gas-phase silylation SiH(N(CH3)2)3 + Si2H6 → CH3N(CH3)SiH(SiH3)N(CH3)CH3 + SiH3N(CH3)2; ωB97X-D3(BJ); Δ‡S at 298 K and 1 bar (singlet PES, referenced to separated reactants) -210.7 J/(mol K); zero-point energy correction to the activation enthalpy from separated reactants (singlet pathway) 16.6 kJ mol⁻¹
germanium (111) surface, fully hydrogen-terminated with one H per top Ge atom, after adsorbing 1.6 HF per nm², removal of one surface atom as GeF2(g), in-plane supercell area: 1.25 nm2; rev-vdW-DF2//r²SCAN+rVV10 (remark: not checked against measurements; a rebuilt layer, which a real surface needn't reach; an upper bound); removal energy at the easiest site found, with any ligands taken from the surface 2.08 eV